## infinite-layer CaCuO2, substitutional In on the Cu site, 1 in 8
r2SCAN+SOC results
remark: doubtful: it includes the strain energy of another functional's geometry
ΔE_sub: -0.37 eV

## khatyrkite (Al2Cu), (101) face, 7.6 Å film
PBEsol results
work function: 4.34 eV